Within r²SCAN, the barium bismuth nitride Ba6Bi3N2 [I4/mmm, No. 139] (ε_[110] = +2%, uniaxial) is found to have a V/N of 38.1 A^3/atom.
Ga2SeS [P2/m] (-0.5% uniaxial strain along [010]) was studied in AK13, where its conduction-band effective mass equals 0.49 mₑ.
cubic bismuth stannate (ε_[110] = +2%, uniaxial) was studied in M08-SO, where its calculated lowest direct band-gap energy E_dir equals 6.552 eV and its median ħω of optical transitions equals 10.23 eV.
Within PBEsol, BaCa2Ga4 intermetallic [Immm, No. 71] is found to have a mass per unit volume of 4.390 g cm⁻³, an average nearest-neighbour interatomic distance of 2.842 Å, a unit-cell parameter a of 4.271 Å, a unit cell dimension b of 4.718 Å, a cell parameter along the c axis of 18.64 Å and an average nearest-neighbor distance at the 12-coordinate Ba site of 3.477 Å.